DFT results

When Mg2(fumarate)(terephthalate)(pyrazine) is calculated with PBE-D3, the host–guest binding energy for NF3 is 18.8 kJ mol⁻¹, the host–guest binding energy for CHF3 is 34.0 kJ mol⁻¹, the ρ_calc is 0.696 g/cm³ and the PLD is 4.8 angstrom.
When Mg2(fumarate)(terephthalate)(tetrazine) is calculated with PBE-D3, the host–guest binding energy for NF3 is 15.9 kJ mol⁻¹, the host–guest binding energy for CHF3 is 32.2 kJ mol⁻¹, the ρ_calc is 0.702 g/cm³ and the PLD is 5.1 angstrom.